First-principles data

[hybrid DFT (HSE06)] Cr3Fe2O8 in No. 12: V/N = 11.0 Å^3/atom
[DFT (r2SCAN)] BaCu2Cd(CN)4 in P4/mmm: formation energy = -0.05 eV atom⁻¹
[DFT (PBE)] AlCsI2Se in No. 62: formation energy = -1.11 eV atom⁻¹
[DFT (PBE)] CsCl in Cmmm: formation energy = -1.95 eV atom⁻¹ [observed: CsCl (CsCl type, Pm-3m): formation enthalpy = -106.8 kcal/mol, or -2.316 eV/atom (298 K)]
[hybrid DFT (HSE06)] P2Rb2S6 in No. 71: calculated smallest direct band-gap energy Eg,dir = 2.76 eV
[r2SCAN+rVV10] Ag2BaHg2S4 in No. 125: ρ_calc = 5.91 g/cc, formation energy with respect to competing phases = 41 meV atom⁻¹, atomization energy per atom = 3.16 eV atom⁻¹
[DFT (PBE)] Cl5Re3S2 in No. 146, ISPIN = 1: formation energy = -0.67 eV atom⁻¹
[DFT (r2SCAN)] AgBa2O6Ta in No. 225: V/N = 14.2 Å^3/atom
[r2SCAN+D4] copper(II) fluoride in No. 141: formation energy = -1.76 eV atom⁻¹ [observed: CuF2 (P21/c): formation enthalpy = -542.7 kJ/mol (298 K)]
[hybrid DFT (HSE06)] Ag2F8Zr in No. 97: calculated electronic band gap = 3.17 eV
[hybrid DFT (HSE06)] As4Os3Te2 in No. 14: calculated smallest direct band-gap energy Eg,dir = 1.98 eV
[DFT (r2SCAN)] NiAs-type manganese(II) oxide: formation energy = -1.78 eV atom⁻¹ [observed: MnO (rocksalt, Fm-3m): formation enthalpy = -385.3 kJ/mol (298 K)]
[G₀W₀@r2SCAN] monoclinic double perovskite CrO6SbSr2 in No. 12: smallest same-spin direct gap from G0W0 on top of r²SCAN = 3.43 eV, CBM spin splitting (G0W0, r²SCAN starting point) = 0.00 eV, Eg (G0W0/r2SCAN) = 3.43 eV, VBM spin splitting from G0W0 with an r2SCAN starting point = 0.00 eV
[optB86b-vdW] NNd2 in No. 166: V/N = 23.8 Å^3/atom
[DFT (r2SCAN)] Be3C3Sc2 in No. 156: net magnetic moment μ = 0.00 μB/atom
[DFT (r2SCAN)] KAgF4 in I4/mcm: calculated smallest direct band-gap energy Eg,dir = 2.28 eV
[DFT (r2SCAN)] Ir6Mn6Nb in No. 63: ρ_calc = 14.01 g/cc, formation energy with respect to competing phases = 60 meV atom⁻¹, atomization energy per atom = 5.71 eV atom⁻¹, total DOS at the Fermi energy = 0.43 per eV per atom
[r2SCAN+U] CaMnTc2O6 in Pmc21: formation energy = -2.18 eV atom⁻¹
[hybrid DFT (HSE06)] BiKSn in No. 186: formation energy = -0.30 eV atom⁻¹
[hybrid DFT (HSE06)] Rh2O3(II)-type alumina: formation energy = -3.05 eV atom⁻¹ [observed: Al2O3 (α, R-3c): formation enthalpy = -3.4613 eV/atom (298 K)]
[DFT (r2SCAN)] EuGd2TlN in P4/mmm: bulk modulus = 75 GPa
[r2SCAN+rVV10] Li2TcI6 in C2/m: formation energy = -0.66 eV atom⁻¹
[DFT (r2SCAN)] Cu2Sn2Th in No. 129: modulus of rigidity = 31 GPa, elastic modulus (E) = 84 GPa
[r2SCAN+rVV10] KSe6Zr2 in No. 71: V/N = 24.5 Å^3/atom
[r2SCAN+rVV10, quasi-harmonic to first order] Ruddlesden-Popper F7K3Zn2: mean linear thermal expansion coefficient at 300 K from r2SCAN = 18.3 10⁻⁶/K, average Grüneisen parameter at 300 K (r2SCAN) = 1.34, constant-volume thermal pressure coefficient at 300 K from the r2SCAN functional = 3.50 MPa/K
[r2SCAN+rVV10] CaIn2Se4 in No. 227: V/N = 28.2 Å^3/atom
[DFT (r2SCAN)] Fe3LiO5 in No. 1: largest local moment = 3.49 μ_B, saturation magnetization = 0.00 T, magnetic energy difference ΔE = E_other − EFM (lowest-energy other order) = -456 meV per magnetic atom
[DFT (r2SCAN)] Al2P4Sr3 in No. 15: calculated smallest direct band-gap energy Eg,dir = 1.63 eV
[DFT (r2SCAN)] CoGe2Sc in No. 71: formation energy = -0.52 eV atom⁻¹
[hybrid DFT (HSE06)] In4O12Sn3 in No. 2: calculated electronic band gap = 2.84 eV [observed: In4O12Sn3 (phase not stated): optical gap = 3.5 eV (film, 1e+21 carriers per cm³, 298 K, rough value, sputtered at room temperature, degenerate n-type, optical transmission)]
[r2SCAN+rVV10] Ba2Pd3O4Cl2 in C2/m, no spin: formation energy = -1.59 eV atom⁻¹
[DFT (r2SCAN)] RhRuSbSc in No. 129: modulus of rigidity = 67 GPa, elastic modulus (E) = 180 GPa